amorphous InZnO_x (In/Zn = 1/3), O atom (bonded to 1 In and 3 Zn at 1.97 to 2.22 Å), defect-free quenched configuration #1 by DFT-r2SCAN (remark: such values missed their lab check; a learned potential made the glass) -> ¹⁷O quadrupole coupling constant (C_Q) 2.59 MHz, quadrupole asymmetry parameter η 0.67
gas-phase dissociative electron attachment e⁻ + ZnMe2(OMe2) → ZnMe(OMe2)⁻ (as loosely held pieces) + CH3 by ωB97M-V//ωB97X-D3(BJ) (remark: not checked against measurements) -> Eth (thermochemical, 0 K) 2.44 eV
transition structure for formation of MoCl4I and SiH2ClI via gas-phase ligand exchange of MoCl5 with SiH2I2, via the spin-doublet route by ωB97X-D3(BJ) -> imaginary-mode wavenumber (magnitude) 110 cm^-1, total Hirshfeld charge of the reactant 1 fragment 0.03 e, Nα − Nβ on the first reactant fragment 0.97
amorphous In-Ga oxide (In:Ga = 1:5), O atom (bonded to 1 In and 2 Ga; 2.46 Å from the defect) at an O vacancy holding two H (charge +2; as one H on metal and a hydroxyl; the missing O was bonded to 1 In and 3 Ga; nearest metals Ga at 1.9 Å, Ga at 2.2 Å, Ga at 2.3 Å, In at 2.5 Å and Ga at 3.6 Å) by HSE06 on r2SCAN geometries (remark: such values missed their lab check; a learned potential made the glass) -> ¹⁷O quadrupole coupling constant (C_Q) 5.31 MHz
wurtzite AlN co-doped with Mg (8.33% of cation sites) and Ta (4.17% of cation sites), stress-free, Al42Mg4Ta2N48 SQS supercell, one configuration, monodomain by DFT-HSE06 (remark: not checked against measurements) -> second-order elastic constant C11 370 GPa, second-order elastic constant C12 137 GPa, second-order elastic constant C13 114 GPa, second-order elastic constant C33 323 GPa, second-order elastic constant C44 114 GPa
amorphous InGaZnO_x (In/Ga/Zn molar ratio 5/1/6), In atom (neighbours O at 2.10, 2.11, 2.18, 2.19 and 2.26 Å; nearest metal Ga at 3.17 Å; 5.65 Å from the defect) at an O vacancy (charge +1; the missing O was bonded to 1 In and 3 Zn; nearest metals In at 2.0 Å, Zn at 2.4 Å, Zn at 2.5 Å, Zn at 2.7 Å and Zn at 3.7 Å) by LAK on r2SCAN geometries (remark: a learned potential made the glass; this form is never the stable one in HSE06) -> site-projected s spin magnetisation (PAW sphere) 0.003 electrons, p contribution to the atom's net spin in its projector augmented-wave (PAW) sphere 0.003 electrons, atomic d spin population ρd within the PAW radius 0.001 electrons
hafnium (Hf) in P63/mmc, shear displacement of 1/3[1-100] across the (0001) slip plane, ε∥ = −2% (biaxial, in-plane, tension positive) by RPBE on r2SCAN geometries (remark: not checked against measurements) -> unstable stacking energy, atoms relaxed only perpendicular to the fault plane 408 mJ/m², γ-surface energy at the full slip vector, atoms relaxed only perpendicular to the slip plane 277 mJ/m²
the reaction CCHCHCHC* → CCHCCHC* + H* on Co(0001) by harmonic transition-state theory on optB88-vdW//rev-vdW-DF2 (remark: the same calculation in rev-vdW-DF2 missed its lab check on barriers) -> log10(kf/s⁻¹) at 200 °C 1.5, log10(kf/s⁻¹) at 300 °C 3.5, log10(kf/s⁻¹) at 400 °C 4.8, common logarithm of the rate constant of the back reaction in s⁻¹ per site, at 300 °C and unit coverages 8.7
α-PbO2 phase of TiO2 with 1 Ga substituting for Ti and 1 Cl for O per 8-formula-unit cell, stress-free P1 structure, lowest-energy arrangement identified by r2SCAN+rVV10 (remark: not checked against measurements; the α-PbO2-type cell's phonons weren't tested) -> lattice constant along the shortest axis 4.610 Å, middle value of the three lattice constants 4.945 Å, length of the longest cell axis 5.607 Å, volume per formula unit 31.90 Å³, Δr_max from ideal atomic positions 0.35 Å
amorphous InGaZnO_x (In/Ga/Zn molar ratio 3/1/2), O atom (bonded to 2 In and 1 Ga; 3.05 Å from the defect) at an O vacancy (charge +2; the missing O was bonded to 2 In and 2 Zn; nearest metals Zn at 2.1 Å, In at 2.4 Å, In at 2.5 Å, Zn at 2.5 Å and In at 3.2 Å) by DFT-r2SCAN (remark: not checked against measurements; a learned potential made the glass; without the cell's charged background, about 0.2 eV higher per unit of positive charge; with the core hole its sign may differ) -> O 1s binding energy shift without final-state effects, relative to the O average in the defect-free film -0.27 eV, O 1s binding energy shift in the initial-state approximation, relative to the same atom without the defect -0.25 eV
the reaction SiN(CH3)2* + H* → HN(CH3)2* + Si* on Si-terminated PtSi(011) (axes b < a < c) by optB88-vdW//rev-vdW-DF2 (remark: not checked against measurements) -> reaction energy relative to isolated adsorbed species, without coadsorbate interactions 0.39 eV
outward hopping of atomic O at the Cu(111) facet, areal density 2.0 O atoms/nm², from the strongest binding site no more than 2.15 Å below the surface to the strongest one on it by r2SCAN+rVV10 on rescaled rev-vdW-DF2 geometries -> effective barrier for the overall process, ZPE not included 0.14 eV
amorphous InGaZnO_x (In/Ga/Zn molar ratio 1/1/2), Zn atom (bonded to 4 O at 1.89 to 2.10 Å), defect-free quenched configuration #6 by HSE06 on r2SCAN geometries (remark: such values missed their lab check; a learned potential made the glass) -> C_Q (e²qQ/h) of ⁶⁷Zn 26.4 MHz
the Σ17 (223)[1-10] symmetric tilt grain boundary in rock-salt MgO by DFT-HSE06 (remark: from thin grains and few k-points, so it can be tenths of an eV off; the two grains' band edges are offset, which narrows the gap) -> theoretical band gap Eg 5.12 eV, highest occupied state energy referenced to the bulk valence-band maximum 0.36 eV, lowest unoccupied state relative to the bulk CB minimum -1.03 eV
amorphous Ga2O3, Ga atom (bonded to 5 O at 1.90 to 1.98 Å), defect-free quenched configuration #4 by LAK on r2SCAN geometries (remark: such values missed their lab check; a learned potential made the glass) -> ⁷¹Ga quadrupolar coupling constant C_Q 31.1 MHz
GeH3-H + CH3CO3H reaction (Ge–H oxidation, aqueous), +3 explicit H2O, 1 M etchant, 1-step oxidation by ωB97M-V/C-PCM//B3LYP-D4 (remark: this method missed its lab check; probably too high, as this functional overestimates saddles with a long O-O bond) -> G(TS) − G(separated reactants) at 25 °C for forming Ge-O and H-O while breaking Ge-H and O-O 146.8 kJ/mol
near-interfacial V_O defect with one N atom added, a-Al2O3 on a-InGaZnO4, 0.6 Å into the a-Al2O3 from interface 1 by DFT-HSE06 (remark: one site in one model; a lower structure may be missing; a lower electronic state wasn't relaxed; includes a wider rearrangement of the stack; not checked against measurements) -> energy change on passivation, atoms exchanged with N2 molecules, Fermi level at midgap of amorphous InGaZnO4 (negative if exothermic) 3.62 eV, reaction energy for passivating the defect with NH3 and liberating 3/2 H2, Fermi level at the middle of the amorphous InGaZnO4 band gap (exothermic negative) 4.73 eV
Cu2O(100) with 5.6 bridging OH per nm² (a model of copper's native oxide), reaction O-H* + Mo(MeCp)(CO)2(NO) → O-Mo(CO)2(NO)* + MeCpH (Mo(MeCp)(CO)2(NO) = dicarbonyl(methylcyclopentadienyl)(nitrosyl)molybdenum), 1.43 nm² cell, gas at 10 Pa by transition-state theory on rev-vdW-DF2//r2SCAN+rVV10 (remark: this method missed its lab check on sticking probabilities) -> log₁₀ of the net reaction rate per surface site (s⁻¹) at 150 °C, side reactions ignored -8.2, log₁₀ of the net reaction rate per surface site (s⁻¹) at 250 °C, side reactions ignored -7.0, log₁₀ of the net reaction rate per surface site (s⁻¹) at 350 °C, side reactions ignored -6.1, log₁₀ of the net reaction rate per surface site (s⁻¹) at 450 °C, side reactions ignored -5.5
amorphous InGaZnO_x (In/Ga/Zn molar ratio 2/2/1), O atom (bonded to 1 In and 2 Ga; 2.88 Å from the defect) at interstitial H (charge +1; as a hydroxyl; nearest metals Ga at 2.4 Å, Ga at 2.4 Å, In at 2.9 Å, In at 3.1 Å and Ga at 3.1 Å) by DFT-r2SCAN (remark: not checked against measurements; a learned potential made the glass; without the cell's charged background, about 0.2 eV higher per unit of positive charge; with the core hole its sign may differ) -> O 1s binding energy shift without final-state effects, relative to the O average in the defect-free film 0.44 eV, O 1s binding energy shift in the initial-state approximation, relative to the same atom without the defect -0.02 eV
copper dialuminide (CuAl2) in I4/mcm, isolated [001] nanowire with a diameter of 1.91 nm, made, 96-atom Al64Cu32 repeat unit by DFT-r2SCAN -> average bond length change upon relaxation from the ideal cut -0.3 %, maximum internuclear distance across the wire 17.8 Å
Al-substituted rutile TiO2 (16-f.u. supercell, 2 Al_Ti, 1 oxygen vacancy), most energetically favorable configuration examined, (101) film with -1% biaxial misfit strain, symmetry P1 by DFT-PBEsol (remark: not checked against measurements; the rutile cell can't hold a distortion that may lower it; for one orientation of the dopants) -> frequency of the lowest optical mode at Γ in the 47-atom cell without LO-TO splitting 19 cm^-1, highest Γ-point optical phonon frequency (47-atom cell, without LO-TO splitting) 892 cm^-1
Pca2₁ Hf0.5Zr0.5O2 with Ga on 3.12% and Ta on 3.12% of the cation sites, stress-free, one Hf15Zr15GaTaO64 SQS, monodomain, 1 = long axis, 3 = polarization direction with fluorite as the nonpolar reference by DFT-r2SCAN (remark: not checked against measurements) -> piezoelectric tensor element e33 -1.50 C m⁻², piezoelectric tensor element e31 -2.34 C m⁻², piezoelectric tensor element e32 -1.79 C m⁻², piezoelectric tensor element e15 -0.38 C m⁻², piezoelectric tensor element e24 0.71 C m⁻²
zinc-blende ZnS(110), with one H2S for each top Zn, a third of them split into SH and H, reaction S-H* + MoO2Cl2 → S-MoO2Cl* + HCl (first ligand exchange), slab model with a 1.22 nm² lateral cell by transition-state theory on rev-vdW-DF2//r2SCAN+rVV10 (remark: r2SCAN+rVV10 missed its lab check on barriers; the reference surface relaxed to a lower form) -> base-10 logarithm of the per-site rate (s⁻¹, per free site) of barrier crossing from the gas at 1 Torr and 100 °C 0.1, base-10 logarithm of the per-site rate (s⁻¹, per free site) of barrier crossing from the gas at 1 Torr and 200 °C 0.2, base-10 logarithm of the per-site rate (s⁻¹, per free site) of barrier crossing from the gas at 1 Torr and 300 °C 0.3, base-10 logarithm of the per-site rate (s⁻¹, per free site) of barrier crossing from the gas at 1 Torr and 400 °C 0.4, common logarithm of the rate constant in s⁻¹ for the adsorbed reactant to cross the barrier at 100 °C 3.8, common logarithm of the rate constant in s⁻¹ for the adsorbed reactant to cross the barrier at 200 °C 5.7
amorphous Ga-Zn oxide (Ga:Zn = 5:1), Ga atom (with a share of the trapped electrons; neighbours O at 1.90, 1.90 and 1.96 Å; H at 1.86 Å; nearest metal Ga at 2.43 Å; 1.58 Å from the defect) at an O vacancy holding one H (charge -1; as H on metal; the missing O was bonded to 3 Ga; nearest metals Ga at 1.6 Å, Ga at 1.8 Å, Ga at 2.1 Å, Ga at 3.4 Å and Ga at 3.4 Å) by DFT-r2SCAN (remark: a learned potential made the glass; metals trap two of the electrons, and in HSE06 such forms are almost never as stable as charge +1) -> change in s-orbital occupation in the atomic sphere relative to the same atom in the defect-free structure 0.08